Computed values

Task: estimate the r²SCAN+rVV10 result for w-AlN:Sc with Sc at 25% of cation sites ((0001) film, ε_xx = ε_yy = -1%, single SQS cell (Al36Sc12N48)).
Answer: CN_eff(Al) 4.0, mean interatomic distance from Al to its bonded neighbors 1.894 Å, CN_eff(Sc) 4.0, mean interatomic distance from Sc to its bonded neighbors 2.063 Å, CN_eff(N) 3.8 and mean interatomic distance from N to its bonded neighbors 1.922 Å